monoclinic Ga$_{2}$O$_{3}$, point defect $\mathrm{Hf_{Ga}}$; HSE (remark: shallow levels aren't counted); charge state stable across the entire band gap 1 e
Sr2Ge3O8 (C2/m), (100) surface, ending in Sr over O; r²SCAN; surface energy 1.0 J/m^2
HgTe$_{0.262}$Se$_{0.738}$ (P3$_{2}$21), randomly substituted solid solution; r2SCAN+rVV10; mixing enthalpy 8.1 meV per atom; ΔH$_{mix}$/[x(1 − x)] 0.084 eV per shared site; mass per unit volume 8.84 g/cc; relative volume deviation from Vegard's law 0.6 %
ordered MoSe$_{1.5}$S$_{0.5}$ (P3m1), point defect $\mathrm{V_{S}}$; DD-RSH-CAM; (-1/0) level relative to the valence band maximum 0.72 eV; (-1/0) level's depth below the conduction band minimum 0.51 eV
CuTi$_{2}$O$_{5}$ (C2/c), (510) facet, outermost layer 2 O (out of Ti$_{2}$O$_{4}$), subsurface O, Ti$_{2}$O (out of Ti$_{2}$O$_{4}$) and Ti$_{2}$O$_{4}$, from the bulk band edges; r²SCAN; electron affinity χ 5.7 eV
Hg3CdS4 (I-42m), (001) surface, ending in half a plane of Hg over 2 S; r2SCAN+rVV10; computed surface band gap 0.19 eV
Ca6SnO8 (Fm-3m); r2SCAN with HSE06 band edges; p-type doping limit above the VBM 1.91 eV; E$_{C}$ − E$_{F}$ at the n-type dopability limit 0.51 eV
NaNiF$_{3}$ (Pnma), (010) facet, outermost layer F, subsurface Ni, from the bulk band edges; r2SCAN+U; electron affinity χ 2.2 eV
Na$_{2}$MgSn (P6$_{3}$/mmc), (0001) facet, outermost layer Na, subsurface MgSn; r²SCAN; perpendicular relaxation of the outermost sodium atoms away from the slab's central plane -0.05 angstrom
Ba$_{5}$Ti$_{2}$N$_{6}$ (P-1), (100) facet, outermost layer Ba, subsurface Ba, from the bulk band edges; r²SCAN; ionization potential (IP) 1.8 eV
In$_{2}$O$_{3}$, migration of the $\mathrm{Zn_{In}}$–$\mathrm{V_{In}}$ pair, bixbyite, charge state -4; r²SCAN (remark: The guest and the vacancy have formal charges of one sign, so they may repel, and be kept together only by the definition; this method missed its lab check); E$_{mig}$ for diffusion in three dimensions 1.98 eV
BaB$_{2}$Se$_{4}$ (Cc), point defect $\mathrm{V_{B}}$, on the 4a site, fractional coordinates 0.31, 0.14, 0.59; HSE; (-2/-1) level relative to the valence band maximum 2.24 eV; (-2/-1) level's depth below the conduction band minimum 0.68 eV; (-3/-2) level relative to the valence band maximum 2.28 eV; (-3/-2) level's depth below the conduction band minimum 0.65 eV
La2(SO4)3 (C2/c), (20-1) surface, ending in half a plane of O over O, La, O, O, S, O, SO2, O, S, O, O, La, O, 2 O and O; r²SCAN; perpendicular relaxation of the outermost oxygen atoms away from the slab's central plane 0.09 angstrom
CuP$_{15}$ (P-1); r2SCAN+rVV10; overall nucleus-to-nucleus thickness of the 2D sheet 8.95 angstrom; d$_{interlayer}$ (bulk) 10.53 angstrom; shortest interlayer contact 3.34 angstrom
chalcopyrite AgGaS2 (I-42d), Ga on S's site, in the growth that favours it most; r2SCAN with HSE06 band edges (remark: further charges may be stable); formation energy in the +3 charge state with the Fermi level at the valence band maximum 0.98 eV; formation energy in the +2 charge state with the Fermi level at the valence band maximum 1.24 eV; formation energy in the +1 charge state with the Fermi level at the valence band maximum 1.40 eV; formation energy in the 0 charge state with the Fermi level at the valence band maximum 2.64 eV; formation energy in the -1 charge state with the Fermi level at the valence band maximum 4.39 eV; formation energy in the -2 charge state with the Fermi level at the valence band maximum 7.26 eV
AlWO4 (Cmmm), (010) surface, ending in O over AlWO2; r2SCAN+U; perpendicular relaxation of the outermost oxygen atoms away from the slab's central plane -0.05 angstrom
Sc$_{2}$SbSe (Pmmn); r²SCAN; density of states at the Fermi level with spin-orbit coupling 0.44 per eV per atom
MgSnAsP (I2$_{1}$2$_{1}$2$_{1}$), point defect $\mathrm{V_{P}}$; r2SCAN+rVV10 with HSE06 band edges; number of unpaired electrons (q = +1) 0.00; number of unpaired electrons (q = 0) 1; number of unpaired electrons (q = -1) 0.00
brannerite CdV$_{2}$O$_{6}$, vanadium-on-Cd antisite; r2SCAN with HSE06 band edges (remark: further charges may be stable); ZPL (e⁻ capture at q = +2) 1.95 eV; structural relaxation energy after a defect of charge +2 captures an electron 0.99 eV; mean phonon energy ħω for electron capture at q = +2 25 meV; Huang–Rhys factor S (lower bound, electron capture, q = +2) 40.4; classical electron capture barrier for charge state +2 0.23 eV; PL band maximum ħω_max for radiative capture of a CBM electron in charge state +2 0.96 eV
Pb2SmAl3O8 (Pn-3m), Tl on Pb's site; DD-RSH-CAM (remark: The perfect crystal gains by a distortion that a defect or a carrier set off in another calculation, so it is probably unstable at 0 K, and these numbers are for the undistorted form; 4f levels left out); (0/+1) level relative to the valence band maximum 1.87 eV; (0/+1) level's depth below the conduction band minimum 3.39 eV; (-1/0) level relative to the valence band maximum 1.87 eV; (-1/0) level's depth below the conduction band minimum 3.38 eV
BiGaTe (Cm), point defect $\mathrm{O_{Te}}$, 2a site (0.78, 0, 0.21), most favorable growth conditions for the defect; r2SCAN+rVV10 with HSE06 band edges; formation energy in the 0 charge state with the Fermi level at the valence band maximum 1.40 eV; formation energy in the -1 charge state with the Fermi level at the valence band maximum 3.10 eV; formation energy in the -2 charge state with the Fermi level at the valence band maximum 4.43 eV
NaLiCdBr$_{4}$ (Imma), Li vacancy ($\mathrm{V_{Li}}$) diffusion, ion charge: 1, path: the easiest that leads in all three directions; r2SCAN+rVV10 on a learned potential's paths; activation energy for migration in all three dimensions 0.43 eV
SrAl$_{4}$O$_{7}$ (C2/c), point defect $\mathrm{H_{i}}$; HSE; (-1/+1) level relative to the valence band maximum 3.95 eV; (-1/+1) level's depth below the conduction band minimum 1.60 eV
SrPdSnGe$_{2}$ (I4mm), (101) facet, outermost layer half a layer of Sr, subsurface Ge; r²SCAN; vacuum work function 3.1 eV
ordered Mg$_{0.125}$Cd$_{0.875}$Te (F-43m), point defect $\mathrm{N_{Te}}$, Wyckoff 16e, x = 0.12, y = 0.12, z = 0.12; HSE; (-1/0) level relative to the valence band maximum 0.09 eV; (-1/0) level's depth below the conduction band minimum 1.67 eV
Tb$_{2}$CuGe$_{4}$O$_{12}$ (P-1), (010) facet, outermost layer O, subsurface Ge, O and O; r²SCAN (remark: 4f moments left out); local magnetic moment of the topmost Cu atoms 0.69 μB
CoFeTe₄ (P2/m); r2SCAN+rVV10; E$_{form}$ -0.1 eV per atom
Sc$_{2}$TeO$_{6}$ (P4$_{2}$/mnm), point defect $\mathrm{V_{O}}$, 4f site at (0.29, 0.29, 0); DD-RSH-CAM (remark: further charges may be stable); (+1/+2) level relative to the valence band maximum 2.88 eV; (+1/+2) level's depth below the conduction band minimum 3.07 eV; (0/+1) level relative to the valence band maximum 2.99 eV; (0/+1) level's depth below the conduction band minimum 2.96 eV
ReI3 (P21/m), I vacancy, site 4f at 0.15 0.59 0.98; r2SCAN+rVV10 with HSE06 band edges; (0/+1) level relative to the valence band maximum 0.71 eV; (0/+1) level's depth below the conduction band minimum 0.62 eV
Li$_{2}$SrGeS$_{4}$ (I-42m), point defect $\mathrm{Sb_{Ge}}$; HSE; (0/+1) level relative to the valence band maximum 2.28 eV; (0/+1) level's depth below the conduction band minimum 0.97 eV; (-1/0) level relative to the valence band maximum 2.58 eV; (-1/0) level's depth below the conduction band minimum 0.66 eV
La2YRhO6 (P21/c), Mg on Y's site, in the growth that favours it most; r2SCAN with HSE06 band edges (remark: further charges may be stable); formation energy (E$_{F}$ = E$_{g}$/2) -0.89 eV
PuI2Br (Immm); r2SCAN+rVV10; E$_{exf}$ per unit area 11.8 meV Å⁻²; exfoliation energy E$_{exf}$ 76 meV per atom; IE (monolayer) 5.99 eV